Compound	Symmetry	Case	Theory	Remark	Result	observed
α-germanium monoselenide	-	Pd interstitial defect	DFT-HSE06	a lower state may be missing; less sure for a partly filled d or f shell; a charge may not be stable; this method missed its lab check	E(+1/+2) - E$_{VBM}$ 0.27 eV; E$_{CBM}$ - E(+1/+2) 1.09 eV; E(0/+1) - E$_{VBM}$ 0.38 eV; E$_{CBM}$ - E(0/+1) 0.99 eV	-
alpha-quartz GeO2	P3121	Au on Ge's site	DD-RSH-CAM	not converged with the cell's size; spin-orbit coupling matters here, and is left out; less sure for a partly filled d or f shell; the carriers may be the host's own; a charge may not be stable; the host's gap may be too wide	E(+3/+4) - E$_{VBM}$ 1.60 eV; E$_{CBM}$ - E(+3/+4) 6.78 eV	-
nickel substituted on the Pt sublattice and paired with a neighbouring Se vacancy in free-standing 1T-PtSe$_{2}$ monolayer	-	-	DFT-HSE06	such values missed their lab check	E(0/+1) - E$_{VBM}$ 0.28 eV; E$_{CBM}$ - E(0/+1) 1.70 eV; CTL (+1/0) w.r.t. vacuum -5.86 eV; E(−1/0) - E$_{VBM}$ 1.23 eV; E$_{CBM}$ - E(−1/0) 0.75 eV; CTL (0/-1) w.r.t. vacuum -4.91 eV	-
gallium(III) arsenide (GaAs)	-	Cr incorporated on the Ga sublattice, ground-state configuration in each charge state	DFT-r2SCAN	-	E(0/+1) - E$_{VBM}$ 0.19 eV; pressure coefficient of the (+1/0) charge transition level with respect to the valence band edge 1 meV/GPa; d[E$_{C}$ − ε(+1/0)]/dP 110 meV/GPa	GaAs (F-43m): defect level above the valence band = 0.5 eV (for Cr, hole trap, donor-like, Cr3+/Cr4+ level of isolated Cr on Ga site, approximate, photocapacitance and DLTS)
θ-aluminum oxide	-	vacancy–Mg complex ($\mathrm{V_{O}}$–$\mathrm{Mg_{Al}}$), ground-state configuration in each charge state	DFT-HSE06	its two charges lie on unlike sites or axes; not checked against measurements	E(−1/+1) - E$_{VBM}$ 3.77 eV; pressure coefficient of the (+1/-1) charge transition level with respect to the valence band edge -8 meV/GPa; d[E$_{C}$ − ε(+1/-1)]/dP 54 meV/GPa	-
cubic yttria	Ia$\bar{3}$, #206	Bi incorporated on the Y sublattice, Y site in a shell of 6 O, mean radius 2.28 Å, charge states -1 and -2 with net moments of 1 μB and 0 μB respectively, the -1 state being metastable	DD-r2SCAN	one charge is never the lowest (negative U)	E(−2/−1) - E$_{VBM}$ 5.15 eV; E$_{CBM}$ - E(−2/−1) 1.67 eV	-
1T-hafnium disulphide	P$\bar{3}$m1, #164	Na incorporated on the Hf sublattice	DD-RSH-CAM	-	E(−3/+1) - E$_{VBM}$ 0.68 eV; E$_{CBM}$ - E(−3/+1) 1.38 eV	-
MgZn3Se4	P-43m	B on Se's site, an ordered alloy	DD-RSH-CAM	-	E(−2/−1) - E$_{VBM}$ 2.71 eV; E$_{CBM}$ - E(−2/−1) 0.66 eV	-
HfO2	Pca21	F on O's site next to Sc on Hf's site, in its lowest form at each charge	DFT-HSE06	not checked against measurements	E(−2/0) - E$_{VBM}$ 5.65 eV; pressure coefficient of the (0/-2) charge transition level with respect to the valence band edge 15 meV/GPa; d[E$_{C}$ − ε(0/-2)]/dP -6 meV/GPa	-
silicon (Si)	-	Si–Sb complex ($\mathrm{Si_{i}}$–$\mathrm{Sb_{Si}}$), spin-polarized, total moment 1 μB at charge state +2 and 0 μB at charge state +1	DFT-r2SCAN	it has rearranged away from the named sites; the pair isn't bound at some charges; this method missed its lab check	E(+1/+2) - E$_{VBM}$ 0.04 eV; E$_{CBM}$ - E(+1/+2) 0.73 eV	-
Ru atom dissolved interstitially in amorphous Y$_{2}$Si$_{2}$O$_{7}$	-	lowest-energy site per supercell, averaged over supercells	PBEsol on r2SCAN geometries	not checked against measurements; a learned potential made the glass	E(+2/+3) - E$_{VBM}$ 1.39 eV; E(+1/+2) - E$_{VBM}$ 2.27 eV	-
wurtzite BeO	P63mc	B on Be's site next to interstitial H, in its lowest form at each charge	DFT-r2SCAN	the pair may not be bound; not checked against measurements	E(0/+2) - E$_{VBM}$ 3.65 eV; pressure coefficient of the (+2/0) charge transition level with respect to the valence band edge 2 meV/GPa; d[E$_{C}$ − ε(+2/0)]/dP 47 meV/GPa	-
HZO (HfZrO$_{4}$)	Pc, #7	vacancy–Ga complex ($\mathrm{V_{O}}$–$\mathrm{Ga_{Hf}}$), O site, 2 Hf + 1 Zr neighbours at a mean 2.11 Å, net moment 1 μB at charge -2 and 0 μB at charge -3	DD-r2SCAN	it has rearranged away from the named sites	E(−3/−2) - E$_{VBM}$ 5.64 eV; E$_{CBM}$ - E(−3/−2) 0.69 eV	-
rutile titania	P4$_{2}$/mnm, #136	F incorporated on the O sublattice, spin-polarized, total moment 0 μB at charge state +1 and 1 μB at charge state 0	DFT-HSE06	depends on the cell's size	E(0/+1) - E$_{VBM}$ 3.13 eV; E$_{CBM}$ - E(0/+1) 0.29 eV	-
cubic GaAl$_{3}$P$_{4}$	P$\bar{4}$3m, #215	Ni interstitial defect, chemically ordered alloy	r2SCAN with HSE06 band edges	a lower state may be missing; less sure for a partly filled d or f shell; a charge may not be stable	E(+1/+2) - E$_{VBM}$ 0.11 eV; E$_{CBM}$ - E(+1/+2) 2.19 eV	-
tetragonal PbTiO3	P4mm	Pt on Pb's site	G₀W₀@r2SCAN + r2SCAN relaxation energies	spin-orbit coupling matters here, and is left out; less sure for a partly filled d or f shell; a charge may not be stable; the host's gap is unsure; not converged with the cell's size; not checked against measurements	E(+1/+2) - E$_{VBM}$ 0.28 eV; E(0/+1) - E$_{VBM}$ 0.14 eV	-